Computed values

Formula  System  Method  Remark  Result
gas-phase dissociative ionization e⁻ + Ge(OEt)2 → Ge(OEt)⁺ + OEt + 2 e⁻  -  r2SCAN-D4//ωB97X-D3(BJ)  not checked against measurements; a structure keeps a stray imaginary mode  thermochemical threshold energy at 0 K 10.20 eV
F interstitial in amorphous In-Ga-Zn-O (In:Ga:Zn = 10:1:1)  at a site where it rests at charge -1 as a fluoride ion, with F bonded to In at 2.20 Å, Ga at 2.22 Å, In at 2.25 Å, In at 2.47 Å, Fermi level at the conduction band minimum, against ½F2  HSE06 (relaxed in HSE06)  a learned potential made the glass; not checked against measurements; one site in one model; includes a lasting rearrangement of the glass  formation energy (charge -1) -2.48 eV
elemental silicon  Sb-Au pair (Sb_{Si}–Au_{Si}), net spin 2 μB at charge 0 and 1 μB at charge -1  HISS  the spin is unsure; such values missed their lab check  vertical emission energy if radiative (electron capture at charge 0) 0.30 eV; vertical photoionization energy (electron release from charge -1) 0.64 eV; vertical emission energy if radiative (hole capture at charge -1) 0.78 eV; vertical photoionization energy (hole release from charge 0) 1.12 eV
unsupported 5-cation-layer Hf0.5Zr0.5O2 (111) slab cleaved from the centrosymmetric orthorhombic Pbcn phase  indexed on a 4.9 × 5.7 × 5.2 Å cell, Hf and Zr in alternate planes, with 4 H2O taken up on each face per 48 Å² cell  LDA on r2SCAN+rVV10 geometries  not checked against measurements; some molecules are loosely bound and turn easily; sensitive to the arrangement of H  magnitude of the difference between its faces' vacuum levels 0.74 eV
cyclo-C(CH3)CH2CH2CH2CH2 adsorbed on Ru(0001)  -  rev-vdW-DF2  this method missed its lab check  formation energy (against CH4(g) and H2(g)) 3.86 eV
an O vacancy in amorphous In-Zn oxide (In:Zn = 1:5)  150-atom sample no. 6, Fermi level at the conduction band minimum, against ½O2  HSE06  a learned potential made the glass; not checked against measurements; corrected for the glass's own relaxation  formation energy at the most stable site (charge +2) 1.93 eV; formation energy at the most stable site (charge 0) 2.44 eV
amorphous Al2O3 with 7.2 OH/nm²  reaction [C4H12NSi]* + Mo(PhEt)2 → [C4H12NSi]Mo(PhEt)* + PhEt (Mo(PhEt)2 = bis(ethylbenzene)molybdenum) at a full inhibitor layer of bis(dimethylamino)dimethylsilane (bound by SiMe2(NMe2)2 + H* → SiC4H12N* + C2H7N; 1.8 per nm²), 1.11 nm² cell, gas at 10 Pa  transition-state theory on HSE06-D3(BJ)//r2SCAN+rVV10  not checked against measurements; crowded by its periodic images; from a constrained structure, not a true saddle; one patch of a glass that a learned potential made; the slab has a lower form; with estimated vibrations  log10 of the net rate per site in s⁻¹, ignoring competing reactions (150 °C) -21.5; log10 of the net rate per site in s⁻¹, ignoring competing reactions (250 °C) -17.2; log10 of the net rate per site in s⁻¹, ignoring competing reactions (350 °C) -14.5
electron-induced dipolar dissociation of gaseous CF3OCF3 into F⁻ and CF3OCF2⁺  parent molecule: bis(trifluoromethyl) ether  PBE0-D3(BJ)//ωB97X-D3(BJ)  not checked against measurements  thermochemical threshold energy at 0 K 10.15 eV